Calculated properties

Calculations on a thin (110)-oriented layer of Ta2AuAl (~8 Å thick, outermost Al replaced by Sn) with WC yield a work function φ of 4.49 eV.
Calculations on a neutral Mg-on-Se antisite (site 2 of 2) in MgMnSe2O8 (space group I-4m2) (36-atom cell) with GGA-PBEsol (remark: doubtful: two programs disagree under PBEsol) yield a highest spin moment of any atom of 4.371 μB.
With HSE, we obtain for a Fe4NiAl5(110) slab (space group P4/mmm) (8.1 Å slab) a calculated energy gap of 0.00 eV.
Calculations on substitutional Mo on the Zr site in ZrB2 (zirconium boride) (space group P-3m1) (1/18 substitution) with HSE yield a DOS within ~0.4 eV of EF of 0.132 states/eV per atom.
Calculations on cation-ordered orthorhombic zinc titanium nitride with HSE yield a calculated widest DOS gap near the Fermi level EF of 3.533 eV and a calculated energy separation between the highest filled and lowest empty states of 3.533 eV.
With vdW-DF2, we obtain for the (11-20) surface of FrScSe2 (space group P63/mmc) (4.0 Å film) (remark: doubtful: it includes the strain energy of another functional's geometry) a surface energy σ of 0.16 J/m².
With HSE, we obtain for substitutional Hf on the Zr site (next to 6 Au and 4 Pt) in Zr2PtAu3 (space group P4mm) (1/8 substitution) a DOS within ~0.4 eV of EF of 0.278 states/eV per atom.
Calculations on substitutional Y on the La site in LaRhBN (space group P4/nmm) (1/8 substitution) with r²SCAN yield a substitution energy of -0.05 eV.
With DD-RSH-CAM, we obtain for RbCdInI4Br2 (space group C2) a calculated energy gap of 3.95 eV.
With DFT-LDA, we obtain for a FePt2Au(110) slab (space group P4/mmm) (5.9 Å slab) a DOS within ~0.2 eV of EF of 0.932 states/eV per atom, a spin polarisation near the Fermi level of -34.93 % and a highest spin moment of any atom of 3.079 μB.
Calculations on substitutional Nb on the Bi site in anti-ThCr2Si2-type La2BiO2 (1/5 substitution) with vdW-DF-cx yield a DOS within ~0.4 eV of EF of 0.389 states/eV per atom.
With PBEsol+D3, we obtain for neutral Ag on the Sn site (site 1 of 2) in Ag2Sn3Se8 (space group C2/m) (26-atom supercell) a calculated energy separation between the highest filled and lowest empty states of 0.000 eV.
With PET-OMat-S+D3(BJ) (machine-learned potential), we obtain for ordered As2Te1.5S1.5 (space group Cm) a G_VRH of 20.67 GPa, a modulus of elasticity (Hill average) of 51.71 GPa, an ω_max(Γ) of the simulation cell of 316.5 cm⁻¹, an energy of mixing ΔE_mix (reference states: As2Te3 and As2S3, both in space group C2/m) of 34.65 meV/atom and an isotropic Poisson ratio (VRH) of 0.251.
Calculations on Ca2Ru4B2SnSi3 (space group I4mm) with r²SCAN yield a density of 6.220 g cm⁻³, an average distance from each atom to its closest neighbor of 2.338 Å, an a of 5.849 Å, a cell length c of 11.07 Å, an average distance from Si to its 5 nearest neighbors of 2.514 Å and an average distance from Sn to its 5 nearest neighbors of 2.665 Å.
With HISS, we obtain for Ti4Mo (space group P21/m) a DOS within ~0.2 eV of EF of 0.599 states/eV per atom.
With DD-r²SCANH, we obtain for Cl substituting for S (site 2 of 5) in MgCd4S5 (space group Cm) (1 in 15) (remark: doubtful) a net spin magnetic moment per cell of 0.000 μB and a highest spin moment of any atom of 0.000 μB.
Calculations on Te (space group P212121) with r²SCAN yield an a of 7.589 Å, a lattice parameter b of 8.581 Å and a cell length c of 9.659 Å.
Calculations on a thin (001)-oriented layer of MoIrAl (approximately 11 Å in thickness, {10-10}-oriented with respect to the parent hexagonal axes) with HSE yield a DOS within ~0.2 eV of EF of 0.377 states/eV per atom.
With HSE, we obtain for a Mg2Cd3S3Te2(11-20) slab (space group R3m) (6.4 Å slab) a calculated smallest valence-to-conduction band gap at the same k-point of 2.596 eV.
Calculations on substitutional P on the Pb site in rock-salt lead(II) selenide (1/16 substitution) with GGA-PBEsol yield a substitution energy of 2.23 eV.
With r²SCAN, we obtain for Al27Cu2Ni16 (space group C2/m) (closely spaced dopants) a minimum Cu–Cu separation of 2.707 Å.
With GGA-PBEsol, we obtain for a Cu2HgSiS3Se(010) slab (space group Cm) (3.9 Å slab) a CBM depth below vacuum of 4.69 eV.
With MS2, we obtain for Li substituting for Mg in BaMg2Ge2 (space group I4/mmm) (1 in 10) a DOS within ~0.4 eV of EF of 0.260 states/eV per atom.
Calculations on Cd substituting for Ca (4-fold site) in Ca5Sn3H (space group Fmmm) (1 in 20) with r²SCAN yield a DOS within ~0.4 eV of EF of 0.374 states/eV per atom.
With optB88-vdW, we obtain for substitutional vanadium on the W site in WAl12 (space group Im-3) (1/4 substitution) (remark: doubtful) a DOS within ~0.4 eV of EF of 0.371 states/eV per atom.
Calculations on the (10-10) surface of HfNiAuAl (space group P-3m1) (7.3 Å film) with HSE (remark: doubtful: it includes the strain energy of another functional's geometry) yield a surface energy σ of 2.20 J/m².
Calculations on a neutral Fe vacancy in Fe3As (space group Pm-3n) (32-atom cell) with r²SCAN yield a mean radial displacement of the defect's first coordination shell (positive outward) of -0.018 Å and a maximum host-atom displacement of 0.109 Å.
With rev-vdW-DF2, we obtain for a FeTi2Si2(100) slab (space group P4/mbm) (12.0 Å slab) a magnetic moment per atom of 0.21 μB/atom.
Calculations on YAgSnTe3 (space group P21/m) with HSE yield a calculated widest DOS gap near the Fermi level EF of 1.370 eV and a calculated energy separation between the highest filled and lowest empty states of 1.370 eV.
With GGA-PBEsol, we obtain for HfVZrCrN4 (space group Pmm2) an isotropic Poisson ratio (VRH) of 0.252, a longitudinal sound speed in the polycrystalline material of 7.308 km s⁻¹, a polycrystalline shear wave velocity of 4.207 km s⁻¹ and a Debye characteristic temperature from elastic data of 642.1 K.
With DFT-LDA, we obtain for Ti4C2AsP (space group P-6m2) (remark: doubtful: it includes the strain energy of another functional's geometry) a formation energy per atom of -1.04 eV atom⁻¹.
With DFT-LDA, we obtain for a Ti2Nb(001) slab (space group I4/mmm) (4.4 Å slab) a work function φ of 3.51 eV.